Computed values

a dielectric-dependent hybrid + SOC run on β-Ga2O3/β-Al1.25In0.5Ga0.25O3 heterojunction on a (−201) β-Al1.25In0.5Ga0.25O3 substrate finished: electron barrier from the first layer into the second = 0.687 eV, calculated first layer's gap = 4.957 eV, calculated second layer's gap = 5.589 eV
r2SCAN+rVV10 with HSE06 band edges run on monoclinic In2Ge2O7(010)/cubic ScN(100) finished: valence offset (film less substrate) = -3.34 eV, conduction offset (film less substrate) = -0.38 eV
r2SCAN+rVV10 with HSE06 band edges run on GaN(10−10)–CuZn(110) interface finished: electron barrier = 1.43 eV
r2SCAN with HSE06's opening run on amorphous SiO2/largely crystalline HfO2 with an oxide layer of 75% Ac and 25% Y (remark: a learned potential made the glass) finished: calculated slab gap = 4.753 eV
r2SCAN+rVV10 with HSE06 band edges run on cubic LaN(100)/rhombohedral KSmS2(10-14) (remark: 4f levels left out) finished: valence offset (film less substrate) = 0.77 eV, conduction offset (film less substrate) = -1.68 eV
r2SCAN+rVV10 run on P-3m1 SiTe2(10-10) on P21/c LaVO4(001) (remark: this method failed a lab check: work of separation) finished: work of separation = 0.28 J/m²
r2SCAN with hybrid band edges run on amorphous Ba0.6Al0.4O1.2 on GaN (remark: a learned potential made the glass; this method failed a lab check: barrier for electrons) finished: electron barrier = 1.798 eV
r2SCAN+rVV10 run on cubic ScPt(111) with a cubic Th(111) overlayer finished: work of separation = 2.85 J/m², shortest distance across = 2.77 Å, contact potential = -0.75 eV
r2SCAN+rVV10 run on cubic TmNiSb(110) with a cubic Ni(110) overlayer (remark: this method failed a lab check: work of separation) finished: work of separation = 3.21 J/m²
r2SCAN+rVV10 run on orthorhombic Si2N2O(110) with a monoclinic HfSe3(001) overlayer finished: work of separation = 0.25 J/m², shortest distance across = 1.82 Å, interface dipole = -0.82 eV
r2SCAN+rVV10 with HSE06 band edges run on cubic TmTl(100)/tetragonal Cu2ZnGeSe4(001) contact (remark: this method failed a lab check: a barrier's change between two metals on one substrate; 4f levels left out) finished: electron barrier = 0.06 eV, hole barrier = 0.73 eV
r2SCAN+rVV10 with HSE06 band edges run on RuAl(110) on TiO2(110) (brookite structure) finished: electron barrier = 0.50 eV